Calculated properties

- CrNi3 (P4/mmm), neutral Ni vacancy (next to 12 Ni), 36-atom cell, Cr-rich: r2SCAN formation energy 1.84 eV
- Ag3VTe4 (Pmn2_1, orthorhombic), Ta incorporated on the vanadium sublattice, sublattice concentration 1/4: MACE-MPA-0 (machine-learned potential) substitution energy 0.05 eV